Calculated properties

Formula  Symmetry  Case  Functional  Remark  Result
C11b AlCr2  -  vanadium replacing Al, 1 in 9  r2SCAN-L  -  electronic density of states near the Fermi level (within about 0.4 eV) 0.758 states/eV per atom
Au3BiGa4Sr2  P-4m2, No. 115  neutral Ga vacancy (site 1 of 3), 30-atom cell  r2SCAN  -  electronic density of states near the Fermi level (within about 0.4 eV) 0.415 states/eV per atom
Hf3Zr5N8  P-1  C substituting for N (site 2 of 4), 1 in 16  HSE06  -  electronic density of states near the Fermi level (within about 0.4 eV) 0.257 states/eV per atom
Sc3Zr3MnAs2  P31m  -  r2SCAN+rVV10+SOC  -  electronic density of states near the Fermi level (within about 0.4 eV) 1.083 states/eV per atom
Pt4S4Se3Te  Pm, No. 6  -  mBEEF  -  electronic density of states near the Fermi level (within about 0.4 eV) 0.150 states/eV per atom
Hf2N3V  P-3m1, No. 164  Ta replacing vanadium, 1 in 4  r2SCAN+SOC  doubtful  electronic density of states near the Fermi level (within about 0.4 eV) 0.438 states/eV per atom
BaHfNbO6Sr  F-43m, No. 216  N replacing O, 1 in 24  HISS  -  electronic density of states near the Fermi level (within about 0.4 eV) 0.183 states/eV per atom
Ni9GeSb2  P4/mmm  -  r2SCAN  -  electronic density of states near the Fermi level (within about 0.4 eV) 0.684 states/eV per atom
HfNiY  P4/nmm, No. 129  neutral Y self-interstitial, 24-atom cell  BEEF-vdW  -  electronic density of states near the Fermi level (within about 0.4 eV) 0.824 states/eV per atom
AlC2Zr3 MAX phase  -  Ge replacing C, 1 in 12  HSE06  -  electronic density of states near the Fermi level (within about 0.4 eV) 0.242 states/eV per atom
Ti7Nb3Ga3Sb3  P-62m  neutral Ga-on-Sb antisite, 32-atom cell  r2SCAN  -  electronic density of states near the Fermi level (within about 0.4 eV) 0.786 states/eV per atom
Ta3NbNi4  I4mm  -  r2SCAN  -  electronic density of states near the Fermi level (within about 0.4 eV) 0.536 states/eV per atom; shear modulus (VRH average) 83.92 GPa; VRH Young's modulus 223.6 GPa; TaNi–NbNi mixing energy (P4/nmm endmembers as reference) 0.389 meV/atom; Hill-averaged Poisson ratio 0.332; polycrystalline longitudinal sound velocity 5.138 km/s